First-principles data

ZnPd₄MgSc₂ in R3̄m by r²SCAN → formation energy per atom -0.81 eV atom⁻¹
CsK2AcCl6 in P21/c by r²SCAN+rVV10 → formation energy per atom -2.51 eV atom⁻¹
AgCu8Se6 in R-3 by r²SCAN → formation energy per atom -0.12 eV atom⁻¹
La2IrZn16 in R3m by r²SCAN → formation energy per atom -0.32 eV atom⁻¹